DFT results

MgCd$_{2}$S$_{3}$ (Cmc2$_{1}$) / r²SCAN + SOC / valence split off energy 0.057 eV / valence spin splitting 0.00 meV / conduction spin splitting 0.00 meV
Zn$_{2}$GeSiAs$_{4}$ (I-4) / r²SCAN + SOC / valence split off energy 0.29 eV / valence spin splitting 2 meV / valence spin splitting coefficient α 0.19 eV Å / conduction spin splitting 1 meV / conduction spin splitting coefficient α 0.09 eV Å
BaLaCuSeS$_{2}$ (Cmcm) / r²SCAN + SOC / valence split off energy 0.054 eV / valence spin splitting 0.00 meV / valence spin splitting coefficient α 0.00 eV Å / conduction spin splitting 0.00 meV / conduction spin splitting coefficient α 0.00 eV Å
Li$_{3}$YS$_{3}$ (R-3) / r²SCAN + SOC / valence split off energy 0.095 eV / valence spin splitting 0.00 meV / valence spin splitting coefficient α 0.00 eV Å / conduction spin splitting 0.00 meV / conduction spin splitting coefficient α 0.00 eV Å
YAlF$_{6}$ (Fm-3m) / r²SCAN + SOC / valence split off energy 0.033 eV / valence spin splitting 0.00 meV / valence spin splitting coefficient α 0.00 eV Å / conduction spin splitting 0.00 meV / conduction spin splitting coefficient α 0.00 eV Å
Li$_{2}$In$_{2}$Se$_{3}$S (C2) / r²SCAN + SOC / valence split off energy 0.32 eV / valence spin splitting 0.00 meV / valence spin splitting coefficient α 0.11 eV Å / conduction spin splitting 0.00 meV / conduction spin splitting coefficient α 0.11 eV Å
BaCaZrSnO$_{6}$ (F-43m) / r²SCAN + SOC / valence split off energy 0.018 eV / valence spin splitting 0.00 meV / conduction spin splitting 0.00 meV
AgScTe$_{2}$ (P-4m2) / r²SCAN + SOC / valence split off energy 0.41 eV / valence spin splitting 13 meV / valence spin splitting coefficient α 0.31 eV Å / conduction spin splitting 5 meV / conduction spin splitting coefficient α 0.14 eV Å
Cs$_{3}$SbTe$_{4}$ (I-43m) / r²SCAN + SOC / valence split off energy 0.47 eV / valence spin splitting 0.00 meV / conduction spin splitting 0.00 meV
KLu$_{5}$S$_{8}$ (C2/m) / r²SCAN + SOC / valence split off energy 0.10 eV / valence spin splitting 0.00 meV / valence spin splitting coefficient α 0.00 eV Å / conduction spin splitting 0.00 meV / conduction spin splitting coefficient α 0.00 eV Å
LaAcAs2 (R-3m) / r²SCAN + SOC / valence split off energy 0.36 eV / valence spin splitting 0.00 meV / valence spin splitting coefficient α 0.00 eV Å / conduction spin splitting 0.00 meV / conduction spin splitting coefficient α 0.00 eV Å
LaAlF$_{6}$ (Fm-3m) / r²SCAN + SOC / valence split off energy 0.032 eV / valence spin splitting 0.00 meV / valence spin splitting coefficient α 0.00 eV Å / conduction spin splitting 0.00 meV / conduction spin splitting coefficient α 0.00 eV Å
NaRaIrH$_{6}$ (F-43m) / r²SCAN + SOC / valence split off energy 0.45 eV / valence spin splitting 44 meV / conduction spin splitting 4 meV / conduction spin splitting coefficient α 0.13 eV Å
LiCd$_{2}$InSe$_{4}$ (Cm) / r²SCAN + SOC / valence split off energy 0.35 eV / valence spin splitting 7 meV / valence spin splitting coefficient α 0.34 eV Å / conduction spin splitting 0.00 meV
SrSc$_{2}$Se$_{4}$ (Cmcm) / r²SCAN + SOC / valence split off energy 0.35 eV / valence spin splitting 0.00 meV / valence spin splitting coefficient α 0.00 eV Å / conduction spin splitting 0.00 meV / conduction spin splitting coefficient α 0.00 eV Å
Ca$_{2}$ZnAs$_{2}$ (Cmc2$_{1}$) / r²SCAN + SOC / valence split off energy 0.24 eV / valence spin splitting 0.00 meV / valence spin splitting coefficient α 0.15 eV Å / conduction spin splitting 0.00 meV
vacancy-ordered double perovskite K$_{2}$PdCl$_{6}$ (Fm-3m) / r²SCAN + SOC / valence split off energy 0.068 eV / valence spin splitting 0.00 meV / valence spin splitting coefficient α 0.00 eV Å / conduction spin splitting 0.00 meV / conduction spin splitting coefficient α 0.00 eV Å
YCuSeS (P3m1) / r²SCAN + SOC / valence split off energy 0.10 eV / valence spin splitting 0.00 meV / valence spin splitting coefficient α 0.09 eV Å / conduction spin splitting 0.00 meV
Cu$_{2}$InGaTe$_{4}$ (I-42m) / r²SCAN + SOC / valence split off energy 0.52 eV / valence spin splitting 0.00 meV / valence spin splitting coefficient α 0.15 eV Å / conduction spin splitting 32 meV / conduction spin splitting coefficient α 0.84 eV Å
KPF$_{6}$ (Fm-3m) / r²SCAN + SOC / valence split off energy 0.034 eV / valence spin splitting 0.00 meV / valence spin splitting coefficient α 0.00 eV Å / conduction spin splitting 0.00 meV / conduction spin splitting coefficient α 0.00 eV Å
K$_{6}$Cl$_{5}$F (C2/m) / r²SCAN + SOC / valence split off energy 0.11 eV / valence spin splitting 0.00 meV / valence spin splitting coefficient α 0.00 eV Å / conduction spin splitting 0.00 meV / conduction spin splitting coefficient α 0.00 eV Å